amorphous Si3N4 with F and NH surface densities of 4.3 and 4.3 nm⁻², respectively, etch step (*N)2(*NH)SiF + HCl(g) → (*N)(*NH)SiClF + *NH (HCl breaking the Si-N back bond (to *N)), at the Si that starts bonded to F at 1.59, N at 1.69, N at 1.80 and N at 1.84 Å, whose 1.80 Å bond breaks, 1.16 nm² cell; RPBE//r2SCAN+rVV10 (remark: r2SCAN+rVV10 missed its lab check on barriers; its edge-sharing tetrahedra may be unusually reactive; one patch of a glass that a learned potential made; one site of one small amorphous model; the surface is metastable, as it has a lower form); activation barrier (from the adsorbed state) 1.30 eV; transition-state energy (relative to the separated reactants) 1.24 eV
low-cristobalite SiO2(101) carrying 4.9 single (Q³) SiOH groups per 100 Å², reaction Ga-O-H* + SiCl4 → Ga-O-SiCl3* + HCl (next cycle's ligand exchange; following O-H* + GaMe3 → O-GaMe2* + CH4 and then O-GaMe2* + H2O → O-GaMe(OH)* + CH4 and then O-GaMe(OH)* + H2O → O-Ga(OH)2* + CH4; the grafted Ga is bonded to one O and one OH of the surface), 1.63 nm² cell; r2SCAN+rVV10 (remark: this method missed its lab check on barriers; a lower path may exist; the saddle covers only part of the step; the starting surface has a lower form); activation barrier (from the adsorbed state) 0.42 eV; transition-state energy (relative to the separated reactants) -0.08 eV; reverse barrier (from the adsorbed products) 0.92 eV; overall barrier (largest rise from any state to a later one, desorption included) 0.42 eV
Si(100)-(2×1), with one Br on each dimer atom, etch step (*Si)2(*SiBr)SiBr + H2O(g) + H2O(g) → (*Si)2(*SiBr)Si(OH) + HBr(g) + H2O(g) (H2O replacing Br, with a second H2O as the proton's relay), 1.18 nm² cell; HSE06-D3(BJ)//r2SCAN+rVV10 (remark: r2SCAN+rVV10 missed its lab check on barriers); activation barrier (from the adsorbed state) 0.69 eV; transition-state energy (relative to the separated reactants) 0.12 eV; reverse barrier (from the adsorbed products) 0.57 eV; overall barrier (largest rise from any state to a later one, desorption included) 0.88 eV
clean AlN(11-20) surface, reaction GaCl3(g) → GaCl2* + Cl* (dissociative adsorption; GaCl2 goes to the Al atom and Cl to the N atom) at two bonded surface atoms (bare Al and bare N), 1.07 nm² cell; RPBE//r2SCAN+rVV10 (remark: r2SCAN+rVV10 missed its lab check on barriers); activation barrier (from the adsorbed state) 2.73 eV; transition-state energy (relative to the separated reactants) 0.73 eV
bare monoclinic-phase HfO2(-111), reaction BCl3 → BCl2* + Cl* (dissociative adsorption), 1.31 nm² cell; RPBE//r2SCAN+rVV10 (remark: r2SCAN+rVV10 missed its lab check on barriers); activation barrier (from the adsorbed state) 0.10 eV; transition-state energy (relative to the separated reactants) -1.26 eV; reverse barrier 0.19 eV
H-terminated Ge(001)-(2×1) except at the reaction site, reaction B(C2H5)2* → BH(C2H5)* + C2H4(g) (β-hydride elimination; the group's β H atom goes to the B atom that bore the alkyl) at the two atoms of one dimer (Ge-B(C2H5)2 and Ge-H), 2.56 nm² cell; HSE06-D3(BJ)//r2SCAN+rVV10 (remark: not checked against measurements; a lower path may exist; no saddle was found); activation barrier 1.78 eV
H-terminated InN(000-1), reaction SiH4(g) + H* → SiH3* + H2(g) (exchange with a surface group; the molecule's H atom bonds to the surface group's H atom, and the rest of the molecule stays on the surface) at a surface N atom, H on three top atoms in four, 1.30 nm² cell; HSE06-D3(BJ)//r2SCAN+rVV10 (remark: not checked against measurements); activation barrier (from the adsorbed state) 0.88 eV; transition-state energy (relative to the separated reactants) 0.03 eV; reverse barrier (from the adsorbed products) 0.59 eV; overall barrier (largest rise from any state to a later one, desorption included) 0.88 eV
non-crystalline InGaZnO4 bearing 6.9 surface OH groups per nm², reaction O-H* + ZrCl4 → O-ZrCl3* + HCl (first ligand exchange), 1.16 nm² cell; HSE06-D3(BJ)//r2SCAN+rVV10 (remark: r2SCAN+rVV10 missed its lab check on barriers; a higher saddle may lie on the way; one patch of a glass that a learned potential made; other bonds change too); activation barrier (from the adsorbed state) 1.44 eV; transition-state energy (relative to the separated reactants) -1.71 eV; reverse barrier (from the adsorbed products) 0.10 eV; overall barrier (largest rise from any state to a later one, desorption included) 1.67 eV
bare Ta(110), reaction Cl* + AlMe2* → AlMe2Cl (ligand's removal by a reducing agent's fragment; following AlMe2Cl → AlMe2* + Cl*; the grafted Al is bonded to four Ta of the surface), 1.23 nm² cell; RPBE//r2SCAN+rVV10 (remark: not checked against measurements; no saddle was found; the starting surface has a lower form); activation barrier 1.76 eV
hydroxylated Al2O3(0001) of the α phase, with 15.3 bridging OH groups per nm², reaction O-H* + O-Al(NMe2)2* → (O)2Al(NMe2)* + HNMe2 (later ligand exchange; following O-H* + Al(NMe2)3 → O-Al(NMe2)2* + HNMe2; the grafted Al is bonded to one O and one OH of the surface), 1.37 nm² cell; HSE06-D3(BJ)//r2SCAN+rVV10 (remark: r2SCAN+rVV10 missed its lab check on barriers); activation barrier (from the start of the path) 0.30 eV; reverse barrier (from the adsorbed products) 0.61 eV
Si(001)-2×1 surface terminated by a top layer of Ge, otherwise free of adsorbates, reaction AsH* → As* + H* (decomposition of an adsorbed fragment; the group's H moves to a surface Ge atom that is bonded to its site) bridging neighbouring atoms of two dimers in one row (Ge and Ge), 2.36 nm² cell; rev-vdW-DF2//r2SCAN+rVV10 (remark: r2SCAN+rVV10 missed its lab check on barriers); activation barrier 0.94 eV; reverse barrier 0.60 eV
glassy GeSe2, reaction Se-Se + H2 → Se-H + H-Se of one molecule with one Se-Se bond, at the bond with the lowest transition state found; PBE0-D3(BJ) on r2SCAN+rVV10 geometries (remark: barely checked against measurements; a learned potential made the glass; probably about 0.2 eV too low, to judge by coupled cluster on molecules; a higher saddle may lie on the way); activation barrier (from the molecule's lowest state beside the bond) 1.26 eV
β-ZrF4(100) with one added ZrF4 unit, ligand transfer F* + TiCl4 → Cl* + TiFCl3, which hands Cl to the added Zr atom (originally bonded to 6 F; already with 2 Cl in place of as many F), 1.54 nm² cell; rev-vdW-DF2//r2SCAN+rVV10 (remark: r2SCAN+rVV10 missed its lab check on barriers; no saddle was found; other bonds change too); activation barrier (from the adsorbed state) 0.68 eV; overall barrier (largest rise from any state to a later one, desorption included) 0.68 eV
hydroxylated wurtzite ZnO (10-10) with terminal OH, bridging OH and H2O densities of 3.0, 3.0 and 3.0 nm⁻² respectively, reaction O-H* + BCl3 → O-BCl2* + HCl (first ligand exchange), 1.34 nm² cell; HSE06-D3(BJ)//r2SCAN+rVV10 (remark: r2SCAN+rVV10 missed its lab check on barriers; other bonds change too; the products lie above the transition state; the saddle covers only part of the step); activation barrier (from the adsorbed state) 0.51 eV; transition-state energy (relative to the separated reactants) -1.46 eV